We ran SOGGA on chalcopyrite CuInS2 (I-42d) (+1.5% biaxial strain in the (001) plane) and found that its computed band gap is 0.00 eV. In experiments on unstrained CuInS2 (I-42d), the band gap is 1.53 eV (bulk).
When cubic Pd$_{7}$Ga (Fm$\bar{3}$m) (using the Pd$_{7}$Sn cell parameters) is calculated with hybrid DFT (HSE06), the computed band gap is 0.00 eV.
We ran hybrid DFT (HSE06) on trigonal SrBi$_{2}$S$_{6}$ (P$\bar{3}$1m) (ε_[1$\bar{1}$00] = +2%, uniaxial) and found that its computed band gap is 0.74 eV.
When rhombohedral CaSc$_{2}$HfO$_{6}$ (R$\bar{3}$) is calculated with DD-PBE0+SOC, the computed band gap is 7.24 eV.
We ran hybrid DFT (HSE06) on cubic CaSiO3 perovskite (Pm-3m) (+4.5% biaxial strain in the (110) plane) and found that its computed band gap is 4.54 eV.
When hexagonal TiPdAl (P6$_{3}$/mmc) (+1% biaxial strain parallel to (0001)) is calculated with hybrid DFT (HSE06), the computed band gap is 0.00 eV.
We ran DFT (r2SCAN) on trigonal Cs$_{2}$KCl$_{3}$ (P$\bar{3}$m1) (using the Cs$_{2}$KBr$_{3}$ cell parameters) and found that its computed band gap is 5.13 eV.
We ran DFT (r2SCAN) on wurtzite MgO (P63mc) and found that its computed band gap is 4.23 eV. Experiment gives MgO (Fm-3m) a band gap of 7.8 eV (direct).
We ran DFT (PBEsol) on cubic Hf$_{2}$PdGa (Fm$\bar{3}$m) and found that its computed band gap is 0.00 eV.
When rhombohedral Ga$_{7}$P$_{5}$As$_{2}$ (R3m) is calculated with GW (G0W0@r2SCAN), the computed band gap is 1.86 eV.
When orthorhombic ordered Ga$_{0.6}$Al$_{0.4}$P$_{0.6}$Sb$_{0.4}$ (Imm2) is calculated with hybrid DFT (HSE06), the computed band gap is 1.05 eV.
We ran DD-r2SCANH on rhombohedral SrCa$_{2}$TeO$_{6}$ (R$\bar{3}$) and found that its computed band gap is 6.84 eV.